Task: estimate the r²SCAN result for TiIr3Ga2 (space group Cmmm).
Answer: electrons per atom (filled shells, Ga 4p) 2.3 and band centre from the Fermi level (filled shells, Ga 4p) -5.35 eV

Task: estimate the r²SCAN result for YMo2SbO9 (space group C2/c, No. 15).
Answer: electrons per atom (filled shells, Sb 5p) 1.5, band centre from the valence band top (filled shells, Sb 5p) -3.11 eV, electrons per atom (filled shells, O 2p) 4.8 and band centre from the valence band top (filled shells, O 2p) -2.61 eV

Q: What does r2SCAN+rVV10 give for CsTlCdBr4 (space group P2_1/m, No. 11)?
A: The electrons per atom (filled shells, Cs 5p) is 6.0, the band centre from the valence band top (filled shells, Cs 5p) is -6.91 eV, the electrons per atom (filled shells, Tl 6s) is 2.0, the band centre from the valence band top (filled shells, Tl 6s) is -3.41 eV, the electrons per atom (filled shells, Tl 6p) is 0.8 and the electrons per atom (filled shells, Cd 4d) is 10.

Q: What does r2SCAN+U give for Sr3CuNb2O9 (space group C2/m, No. 12)?
A: The electrons per atom (filled shells, Cu 3d) is 9.1, the band centre from the valence band top (filled shells, Cu 3d) is -3.19 eV, the electrons per atom (filled shells, Nb 4d) is 2.6, the band centre from the valence band top (filled shells, Nb 4d) is -3.97 eV, the electrons per atom (filled shells, O 2p) is 5.1 and the band centre from the valence band top (filled shells, O 2p) is -2.46 eV.

Task: estimate the r²SCAN result for LaZr2Ga2 (space group I4/mmm).
Answer: electrons per atom (filled shells, La 5d) 2.1, band centre from the Fermi level (filled shells, La 5d) -1.40 eV, electrons per atom (filled shells, La 4f) 0.1, band centre from the Fermi level (filled shells, La 4f) -1.05 eV, electrons per atom (filled shells, Zr 4d) 3.0 and band centre from the Fermi level (filled shells, Zr 4d) -1.27 eV

Q: What does r2SCAN+rVV10 give for C18H10BF2N3 (space group P-1, No. 2)?
A: The electrons per atom (filled shells, N 2p) is 3.4, the band centre from the valence band top (filled shells, N 2p) is -5.12 eV, the electrons per atom (filled shells, F 2p) is 5.5 and the band centre from the valence band top (filled shells, F 2p) is -5.35 eV.

Task: estimate the r²SCAN result for Ca2RuO4 (space group I4/mmm).
Answer: electrons per atom (filled shells, Ru 4d) 5.9, band centre from the Fermi level (filled shells, Ru 4d) -4.24 eV, electrons per atom (filled shells, O 2p) 5.1 and band centre from the Fermi level (filled shells, O 2p) -4.14 eV

Q: What does r²SCAN give for Sc6CoGa2 (space group P-62m, No. 189)?
A: The electrons per atom (filled shells, Sc 3d) is 1.8, the band centre from the Fermi level (filled shells, Sc 3d) is -1.26 eV, the electrons per atom (filled shells, Co 3d) is 7.9, the band centre from the Fermi level (filled shells, Co 3d) is -1.84 eV, the electrons per atom (filled shells, Ga 4s) is 1.3 and the band centre from the Fermi level (filled shells, Ga 4s) is -6.20 eV.

Task: estimate the r²SCAN result for TiTaNb (space group Fmm2, No. 42).
Answer: electrons per atom (filled shells, Ti 3d) 2.8, band centre from the Fermi level (filled shells, Ti 3d) -1.12 eV, electrons per atom (filled shells, Ta 5d) 4.1, band centre from the Fermi level (filled shells, Ta 5d) -1.68 eV, electrons per atom (filled shells, Nb 4d) 4.4 and band centre from the Fermi level (filled shells, Nb 4d) -1.64 eV

Task: estimate the r2SCAN+U+rVV10 result for CoMn2O6 (space group Cmce, No. 64).
Answer: electrons per atom (filled shells, Co 3d) 6.9, band centre from the valence band top (filled shells, Co 3d) -3.70 eV, electrons per atom (filled shells, Mn 3d) 4.8, band centre from the valence band top (filled shells, Mn 3d) -3.88 eV, electrons per atom (filled shells, O 2p) 4.8 and band centre from the valence band top (filled shells, O 2p) -2.96 eV

Task: estimate the r²SCAN result for Sr2Mg3Pd4 (space group Cmce, No. 64).
Answer: electrons per atom (filled shells, Pd 4d) 9.7 and band centre from the Fermi level (filled shells, Pd 4d) -2.90 eV

Task: estimate the r²SCAN result for RbK2Gd(PO4)2 (space group P-3m1).
Answer: electrons per atom (filled shells, Gd 4f) 7.1, band centre from the valence band top (filled shells, Gd 4f) -2.44 eV, electrons per atom (filled shells, P 3p) 1.1, band centre from the valence band top (filled shells, P 3p) -4.74 eV, electrons per atom (filled shells, O 2p) 5.1 and band centre from the valence band top (filled shells, O 2p) -2.46 eV

Task: estimate the r²SCAN result for potassium hydrogen selenite (space group P-1, No. 2).
Answer: electrons per atom (filled shells, O 2p) 4.9 and band centre from the valence band top (filled shells, O 2p) -2.55 eV

Q: What does r²SCAN give for MgNiPdSn (space group F-43m, No. 216)?
A: The electrons per atom (filled shells, Sn 5p) is 3.4 and the band centre from the Fermi level (filled shells, Sn 5p) is -3.84 eV.

Q: What does r²SCAN give for La2PtGa3 (space group Pmm2, No. 25)?
A: The electrons per atom (filled shells, La 5d) is 1.9, the band centre from the Fermi level (filled shells, La 5d) is -2.24 eV, the electrons per atom (filled shells, La 4f) is 0.2, the band centre from the Fermi level (filled shells, La 4f) is -1.60 eV, the electrons per atom (filled shells, Pt 5d) is 8.9 and the band centre from the Fermi level (filled shells, Pt 5d) is -3.37 eV.

Q: What does r²SCAN give for SrAu4GaAl8 (space group P4mm, No. 99)?
A: The electrons per atom (filled shells, Al 3p) is 2.2 and the band centre from the Fermi level (filled shells, Al 3p) is -3.74 eV.